Simulation summary

tetragonal AgAlCd2Te4 in I-4 / r²SCAN / ρ: 5.49 g cm⁻³ / decomposition energy (negative if stable): 5 meV/atom / cohesive energy E_c: 2.71 eV per atom
cubic BaPdSi in P213 / r²SCAN / ρ: 6.00 g cm⁻³ / decomposition energy (negative if stable): -108 meV/atom / cohesive energy E_c: 4.41 eV per atom / DOS at E_F: 0.22 per eV per atom
monoclinic C4Nb4Ta in C2/m / r²SCAN / ρ: 9.01 g cm⁻³ / decomposition energy (negative if stable): 19 meV/atom / cohesive energy E_c: 7.81 eV per atom / DOS at E_F: 0.29 per eV per atom
monoclinic BiKO2 in C2/c / r²SCAN / ρ: 6.08 g cm⁻³ / decomposition energy (negative if stable): -42 meV/atom / cohesive energy E_c: 3.70 eV per atom